Compound, Space group, System, Theory, Remark, WF [eV], experiment
(100) tetragonal Pt2 Rh5 surface, "I4/mmm, tetragonal", thickness t = 5.4 Å, r2SCAN meta-GGA, "doubtful: the cells may differ in a second way, such as a distortion that only some of them made, so their differences needn't come from the stated change", 5.12, -
(100) tetragonal Cu8 Ge1 surface, "I4/mmm, tetragonal", thickness t = 11.4 Å, r²SCAN+SOC, -, 4.38, -
tetragonal Pd5 Sn1 Te2, "I4/mmm, tetragonal", "free-standing 2D crystal, number of layers: 1", r²SCAN+D3(BJ), doubtful, 4.47, -
tetragonal Mn1 Ru1 Se2, "P-4m2, tetragonal", "free-standing 2D crystal, thickness of 2 layers", rVV10, -, 4.37, -
La8 Pd1 Sn2, -, "(001)-oriented film, around 13 Å in thickness, indices relative to the ordered structure's axes, outermost La exchanged for Sc", r2SCAN meta-GGA, -, 3.31, -
(0001) hexagonal Mn surface, "P63/mmc, hexagonal", thickness t = 15.9 Å, DFT-LDA, -, 5.36, Mn (I-43m): work function 4.1 eV (photoelectric)
(010) orthorhombic Al1 N6 Sc5 surface, "Cmmm, orthorhombic", thickness t = 19.8 Å, GGA-PBEsol, -, 3.36, -
(11-20) hexagonal Ga1 Ni1 Pt1 Sc1 surface, "P-6m2, hexagonal", thickness t = 4.1 Å, BEEF-vdW, -, 4.48, -
MgY2Se3, I4/mmm, "(100) surface, 7.9 Å film", GGA-PBEsol, -, 3.21, -
LaPtAlSi2, I4mm, "(100) surface, 13.0 Å film", GGA-PBEsol, -, 3.98, -
(11-20) hexagonal Cr3 N1 surface, "P6322, hexagonal", thickness t = 4.6 Å, GGA-PBEsol, doubtful: this method may have relaxed the cell to another structure than the given one, 3.86, -
MoIr2Co, I4/mmm, "(100) surface, 7.6 Å film", HSE06 hybrid DFT, doubtful, 4.85, -